Computed values

DFT-r2SCAN gives BaPt4Se6 [C2/m] a net magnetic moment μ of 0.0 Bohr magnetons per atom.
DFT-PBE predicts that BO3Sb [C2] has an E_form of -1.8 eV per atom.
DFT-PBE gives CsCuTe [Cmcm] a net magnetic moment μ of 0.0 Bohr magnetons per atom.
r2SCAN+U predicts that FeO6Ra2Ru [R-3m] has an E_form of -2.2 eV per atom.
DFT-r2SCAN predicts that AuCsSe [Cmcm] has a calculated electronic band gap of 2.1 eV.
DFT-r2SCAN gives GdOs2Ta [Fm-3m] a modulus of elasticity in shear of 83 GPa and a Young's modulus E of 221 GPa.
r2SCAN+U gives B2MnO6Tc [R-3] an E_form of -2.3 eV per atom.
DFT-r2SCAN predicts that Al4EuLu3 [I4/mmm] has a maximum local magnetic moment of 6.83 μ_B, a magnetization of 0.00 T, a magnitude of the spin polarisation of the Fermi-level density of states of 0.0 % and an energetic preference for ferromagnetism over the lowest-lying alternative ordering of -30 meV per magnetic atom.